Calculated properties

Compound & Theory & Result & observed \\
\hline
aluminum & PET-MAD-S 1.6 (machine-learned potential) & G$_{Hill}$ 31.26 GPa; Hill Young's modulus E$_{H}$ 83.38 GPa; elastic modulus C$_{11}$ 115.3 GPa; elastic modulus C$_{12}$ 67.55 GPa; elastic modulus C$_{44}$ 37.46 GPa & shear modulus = 24.5 GPa, Young's modulus = 70.3 GPa (isotropic), C11 = 105.6 GPa (single crystal, 298 K), C12 = 63 GPa (single crystal, 300 K), C44 = 28.5 GPa (cubic, single crystal, 298 K) \\
cubic perovskite cesium lead fluoride & MACE-MPA-0 (machine-learned potential) & G$_{Hill}$ 16.94 GPa; Hill Young's modulus E$_{H}$ 44.27 GPa; elastic modulus C$_{11}$ 79.29 GPa; elastic modulus C$_{12}$ 17.67 GPa; elastic modulus C$_{44}$ 11.09 GPa; Poisson's ratio (Voigt–Reuss–Hill average) 0.307 & - \\